Calculated properties

A 2D form of Al2Ga2TeSeS2 was studied in r2SCAN meta-GGA (remark: doubtful), where its E$_{vac}$ − E$_{CBM}$ equals 3.95 eV.
the InGaAsSb(11-20) surface (R3m) (4.4 Å film) was studied in PW91, where its E$_{vac}$ − E$_{CBM}$ equals 3.82 eV.
The (11-20) surface of LuF3 (P-3m1) (7.7 Å film) was studied in WC, where its E$_{vac}$ − E$_{CBM}$ equals 1.73 eV.
The (100) surface of Ga2Al3Sb5 (C2) (14.6 Å film) was studied in PW91, where its E$_{vac}$ − E$_{CBM}$ equals 4.02 eV.
When GaSe (phase not stated) is measured, the electron affinity is 3.35 eV. A sheet of beta-GaSe (P63/mmc) (3 layers) was studied in MS2, where its E$_{vac}$ − E$_{CBM}$ equals 3.81 eV.
Within DFT-LDA, the (10-10) surface of MgSn2Br6 (P-31m) (18.2 Å film) is found to have an E$_{vac}$ − E$_{CBM}$ of 4.17 eV.
The (010) surface plane of sinoite (disilicon dinitride oxide) (11.0 Å film) was studied in DFT-LDA, where its E$_{vac}$ − E$_{CBM}$ equals 3.61 eV.
Within r2SCAN meta-GGA, a film with its surfaces parallel to the (110) planes of BeSnP$_2$ (about 10 Å thick (on the ordered crystal's own axes), with Sb for the outermost P) is found to have an E$_{vac}$ − E$_{CBM}$ of 4.17 eV.
the GeSi$_2$C$_2$Sn(010) surface (Cm) (7.0 Å film) was studied in DFT (PBE), where its E$_{vac}$ − E$_{CBM}$ equals 4.46 eV.
A neutral selenium-on-tin antisite in a sheet of SnSe$_2$ (tin diselenide) (36-atom cell) was studied in HSE06 hybrid DFT, where its E$_{vac}$ − E$_{CBM}$ equals 5.15 eV.
Within PBE+D3(BJ), the MgZnO$_2$(11-20) surface (P3m1) (9.9 Å film) is found to have an E$_{vac}$ − E$_{CBM}$ of 3.71 eV.
Within PBE+D3(BJ), an isolated sheet of Al$_5$InTe$_3$Se$_3$ (remark: doubtful) is found to have an E$_{vac}$ − E$_{CBM}$ of 3.35 eV.
Within rev-vdW-DF2, an isolated sheet of PbSnI$_6$ (R3) (2 layers) is found to have an E$_{vac}$ − E$_{CBM}$ of 5.62 eV.
An isolated sheet of SnPtS$_2$Se$_2$ (Pm) (2 layers) was studied in DFT-LDA (remark: doubtful), where its E$_{vac}$ − E$_{CBM}$ equals 5.39 eV.
Within rev-vdW-DF2, a sheet of MgSn3O4 (I4mm) (1 layer) (remark: doubtful) is found to have an E$_{vac}$ − E$_{CBM}$ of 2.94 eV.
Within DFT (PBEsol), the (100) surface of NaLiGa2Te4 (I-4) (10.1 Å film) is found to have an E$_{vac}$ − E$_{CBM}$ of 3.71 eV.
As measured, SiO2 (phase not stated) has an electron affinity of 0.9 eV. Within PBE+D3(BJ), the α-quartz silica(0001) surface (7.3 Å film) is found to have an E$_{vac}$ − E$_{CBM}$ of 4.82 eV.
Experiment gives ZrO2 (phase not stated) an electron affinity of 2.5 eV. The (010) surface plane of baddeleyite (zirconia) (5.2 Å film) was studied in HSE06@PBE, where its E$_{vac}$ − E$_{CBM}$ equals 1.37 eV.
Within r²SCAN+D3(BJ), an isolated sheet of Ga$_2$SeS (P3m1) (1 layer) (remark: doubtful) is found to have an E$_{vac}$ − E$_{CBM}$ of 3.53 eV.
Within SCAN, the (110) surface of ScAlN2 (P4/mmm) (4.3 Å film) is found to have an E$_{vac}$ − E$_{CBM}$ of 2.22 eV.
Within rev-vdW-DF2, a sheet of CrGaS2Br2 (Pmm2) (2 layers) (remark: doubtful) is found to have an E$_{vac}$ − E$_{CBM}$ of 5.62 eV.
Within PBE+D3(BJ), a sheet of BiInSb2Te6 (Cm) (1 layer) (remark: doubtful) is found to have an E$_{vac}$ − E$_{CBM}$ of 4.88 eV.
Within HSE06@PBE, the Si$_3$Ge$_2$Sn(11-20) surface (P3m1) (6.0 Å film, hydrogen-capped) is found to have an E$_{vac}$ − E$_{CBM}$ of 3.00 eV.
An isolated sheet of Bi$_2$Sb$_2$STe$_5$ (Pm) (3 layers) was studied in DFT-LDA (remark: doubtful), where its E$_{vac}$ − E$_{CBM}$ equals 5.19 eV.